## hexagonal niobium molybdenum sulfide (NbMoS3) (P6322, no. 182)
r2SCAN results
compression modulus: 119 GPa